According to r²SCAN, Sc6Si5 (space group Ibam) has a ΔHf of -0.7 eV per atom.
According to r²SCAN+U+rVV10, K2CoBr2Cl4 (space group C2/m) has a ΔHf of -1.2 eV per atom.
At the r²SCAN+rVV10 level, CsTlGeBr4 (space group I4mm, #107) shows a ΔHf of -1.1 eV per atom.
At the r²SCAN level, hafnium zirconium copper silicide (HfZrCu2Si4) (space group P4mm, #99) shows a ΔHf of -0.5 eV per atom.
According to r²SCAN+rVV10, potassium silver magnesium chloride (K3AgMgCl6) (space group R-3m, #166) has a ΔHf of -1.9 eV per atom.
According to r²SCAN, Sc3TiIn4 intermetallic (space group P4/mmm, #123) has a ΔHf of -0.5 eV per atom.
At the r²SCAN+rVV10 level, strontium zinc bismuth phosphide (Sr2ZnBiP) (space group Cmc21, #36) shows a ΔHf of -1.0 eV per atom.
According to r²SCAN, Ti2V3Al2 intermetallic (space group C2/m, #12) has a ΔHf of -0.3 eV per atom.
At the r²SCAN level, MgPtZn2 intermetallic (space group Pmmn, #59) shows a ΔHf of -0.5 eV per atom.
At the r²SCAN level, NaTl(SeO4)2 (space group C2/m, #12) shows a ΔHf of -0.9 eV per atom.
At the r²SCAN level, scandium palladium germanide (ScPdGe) (space group Pnma, #62) shows a ΔHf of -1.0 eV per atom.
According to r²SCAN, titanium nickel arsenide (Ti3Ni4As4) (space group Pm, #6) has a ΔHf of -0.8 eV per atom.
At the r²SCAN+rVV10 level, La7SbS5 (space group Cmcm, #63) shows a ΔHf of -2.1 eV per atom.
According to r²SCAN, potassium sodium fluoride (K6NaF8) (space group P-31m, #162) has a ΔHf of -2.7 eV per atom.
According to r²SCAN, lithium strontium plutonium nitride (LiSrPu2N4) (space group Cmcm, #63) has a ΔHf of -1.2 eV per atom.
At the r²SCAN+rVV10 level, La6TeSe3S2 (space group C2/m, #12) shows a ΔHf of -2.2 eV per atom.
According to r²SCAN, SrPd2Bi intermetallic (space group Pna21, #33) has a ΔHf of -0.7 eV per atom.
At the r²SCAN level, Mn2VSn intermetallic (space group Fm-3m, #225) shows a ΔHf of -0.2 eV per atom.
According to r²SCAN, Zr2GeSi (space group P21/m) has a ΔHf of -0.9 eV per atom.
According to r²SCAN, Nb2Ni3Rh3 (space group Pmmm) has a ΔHf of -0.4 eV per atom.
According to r²SCAN, rhodium boride (Rh3B2) (space group R-3c, #167) has a ΔHf of -0.3 eV per atom.
According to r²SCAN, Nb3Fe8Rh (space group P3m1) has a ΔHf of 0.0 eV per atom.
According to r²SCAN, LaPt6Ge3Si (space group P-6m2, #187) has a ΔHf of -0.7 eV per atom.
According to r²SCAN+rVV10, yttrium iron carbide (Y2FeC) (space group Immm, #71) has a ΔHf of -0.3 eV per atom.
According to r²SCAN, Sc4RhPt2 (space group R-3m) has a ΔHf of -1.1 eV per atom.
At the r²SCAN+rVV10 level, Rb2SeS (space group Cmcm) shows a ΔHf of -1.1 eV per atom.
At the r²SCAN level, ThNiPH (space group P4/nmm, #129) shows a ΔHf of -1.0 eV per atom.
At the r²SCAN+rVV10 level, C2H6BaN8O4 (space group C2/c, #15) shows a ΔHf of -0.7 eV per atom.
According to r²SCAN, W6AlGe (space group Pm-3) has a ΔHf of 0.0 eV per atom.
According to r²SCAN+rVV10, lanthanum tin selenide (La5SnSe4) (space group I4/m, #87) has a ΔHf of -2.0 eV per atom.
According to r²SCAN+rVV10, La3MnBi5 intermetallic (space group P63/mcm, #193) has a ΔHf of -0.8 eV per atom.
According to r²SCAN+rVV10, NaSrYBr6 (space group P-31c) has a ΔHf of -2.1 eV per atom.